First-principles data

Compound  Symmetry  Case  Theory  Remark  Result
tetragonal WZr4  No. 87  -  PET-OMat-S (machine-learned potential)  -  formation energy per atom 0.07 eV/atom
Al7P2As3Sb2  R3m  -  AM05  doubtful: it includes the strain energy of another functional's geometry  formation energy per atom -0.31 eV/atom
rhombohedral TiAl2BaO6  No. 155  -  MS1  -  directionally averaged hole effective mass (harmonic mean) 1.036 mₑ
Sr2ZrIrO6  C2/m  at 4 GPa  LDA  -  DOS within ~0.2 eV of EF 0.538 states/eV per atom; highest spin magnetic moment among all atomic sites 0.000 Bohr magnetons